According to rev-vdW-DF2, an adlayer of chd on Rh(100) (1.16 nm² cell, chd: 1,3-cyclohexadiene) (remark: at best metastable in rev-vdW-DF2; a forced packing, past saturation; lies above a mixture of thinner and denser layers in rev-vdW-DF2) has a work function at a coverage of 4.3 per nm² of 3.60 eV and an average QTAIM (Bader) charge per adsorbate at 4.3 nm⁻² of -0.27 e. According to r²SCAN, a freestanding 0.82-nm-diameter nanowire oriented along the [0001] direction of vanadium disilicide (VSi2) (P6_222, No. 180) (27-atom V9Si18 repeat unit) (remark: this method missed its lab check on elements' work functions; magnetic here, unlike the bulk, perhaps spuriously) has a work function of 4.38 eV. According to PBEsol on rescaled r²SCAN geometries, a freestanding 3.92 nm thick membrane with (0001) surface orientation, made of ditantalum nitride (Ta2N) (P-3m1, No. 164) (24 atomic layers thick, Ta surface and N subsurface layers on each side, 1.26 Å apart before relaxation) (remark: this method missed its lab check on elements' work functions) has a work function of 4.98 eV. At the rev-vdW-DF2 level, Ni2Al3(10-11)-Al surface carrying an atomic F adlayer (surface cell area 1.21 nm²) (remark: the surface itself rearranges; may be far too high, as forms that rebuild the surface were set aside) shows a work function at a coverage of 19.0 per nm² of 5.33 eV, an average QTAIM (Bader) charge per adsorbate at 19.0 nm⁻² of -0.92 e, a work function at a coverage of 19.9 per nm² of 5.20 eV and an average QTAIM (Bader) charge per adsorbate at 19.9 nm⁻² of -0.91 e. At the RPBE on rescaled r²SCAN geometries level, a freestanding 0.84 nm thick membrane with (100) surface orientation, made of ScAl (Pm-3m, No. 221) (5 atomic planes, top and bottom surfaces terminated by aluminum) (remark: this method missed its lab check on elements' work functions) shows a work function of 3.76 eV. At the rev-vdW-DF2 level, Al(CH3) adlayer on the Al-terminated NiAl (100) facet (surface cell area 1.0 nm²) shows a work function at a coverage of 6.0 per nm² of 4.55 eV, an average QTAIM (Bader) charge per adsorbate at 6.0 nm⁻² of 0.09 e, a work function at a coverage of 7.0 per nm² of 4.49 eV, an average QTAIM (Bader) charge per adsorbate at 7.0 nm⁻² of 0.07 e, a work function at a coverage of 8.0 per nm² of 4.41 eV and an average QTAIM (Bader) charge per adsorbate at 8.0 nm⁻² of 0.04 e. According to PBEsol on rescaled r²SCAN geometries, a freestanding 0.45 nm thick membrane with (100) surface orientation, made of OsAl (Pm-3m, No. 221) (3 atomic planes, top and bottom surfaces terminated by aluminum) (remark: this method missed its lab check on elements' work functions; the relaxation wasn't fully converged) has a work function of 3.72 eV. At the GGA-PBEsol level, a free-standing 1.19 nm thick (0001) film of Co (P63/mmc) (6 atomic layers, with 9.6 O atoms/nm² adsorbed in an ordered layer on the top face) (remark: this method missed its lab check on elements' work functions) shows a mean work function φ (upper and lower surfaces) of 5.56 eV. According to RPBE on rescaled r²SCAN geometries, a free-standing 0.44 nm thick (101) film of Al3Zr (I4/mmm) (D023 structure, 9 atomic layers, both faces Al-terminated and cut 0.49 Å above the next Al layer) (remark: this method missed its lab check on elements' work functions; the relaxation wasn't fully converged) has a work function of 4.21 eV. At the rev-vdW-DF2//r²SCAN+rVV10 level, gold (111) surface, bare before adsorption, with 27.5 × 10¹⁴ O atoms/cm² adsorbed (0.87 nm² surface cell) (remark: a rebuilt layer, which a real surface needn't reach; r2SCAN+rVV10 missed its lab check on level shifts) shows a work function Φ of 6.83 eV and a Φ(modified) − Φ(unmodified) of 1.39 eV. At the RPBE on rescaled r²SCAN geometries level, a freestanding 1.49-nm-diameter nanowire oriented along the [100] direction of Al3Hf (I4/mmm, No. 139) (D0₂₂ structure, 40 atoms per repeat, Al30Hf10) (remark: this method missed its lab check on elements' work functions; partly reconstructed from the ideal cut) shows a work function of 3.78 eV. According to PBEsol on rescaled r²SCAN geometries, a free-standing 1.57 nm diameter [110] nanowire of TaP (I41md) (58 atoms per repeat, as Ta29P29) (remark: this method missed its lab check on elements' work functions; partly reconstructed from the ideal cut) has a work function of 4.26 eV. At the RPBE on rescaled r²SCAN geometries level, a freestanding 3.14 nm thick membrane with (001) surface orientation, made of iridium monosilicide (IrSi) (Pnma, No. 62) (40 atomic layers thick, Si surface and Ir subsurface layers on each side, 0.89 Å apart before relaxation) (remark: this method missed its lab check on elements' work functions) shows a work function of 4.70 eV. At the rev-vdW-DF2//r²SCAN+rVV10 level, Ir(111), with a quarter layer of O in fcc hollows (2×2), after adsorbing 3.9 F per nm² (1.02 nm² cell) (remark: r2SCAN+rVV10 missed its lab check on level shifts) shows a work function Φ of 7.14 eV and a Φ(modified) − Φ(unmodified) of 1.29 eV. According to rev-vdW-DF2//r²SCAN+rVV10, a restructured form of adsorbate-free C54-TiSi2(001) after adsorbing 15.3 S per nm² (1.57 nm² surface cell) (remark: a rebuilt layer, which a real surface needn't reach) has a work function Φ of 5.10 eV and a Φ(modified) − Φ(unmodified) of 0.51 eV.